Calculated properties

At the LAK on r2SCAN geometries level, a Zn atom (bonded to 4 O at 1.91 to 2.04 Å) in InGaZnO4 (amorphous, quench rate = 270 K/ps) (defect-free, quenched sample 8) (remark: such values missed their lab check; a learned potential made the glass) shows a ⁶⁷Zn NMR quadrupolar coupling parameter C_Q of -26.0 MHz.